{"compound": "KSrCO3F", "space_group": "P-6m2", "method": "GLLB-SC", "mean electron effective mass [electron masses]": 0.65}
{"compound": "ordered Zn0.25Cd0.75Te", "space_group": "P-43m, no. 215", "system": "-3.6% [110] uniaxial strain", "method": "MACE-MPA-0 (machine-learned potential)", "remark": "without LO-TO splitting", "highest zone-center phonon frequency [cm⁻¹]": 155}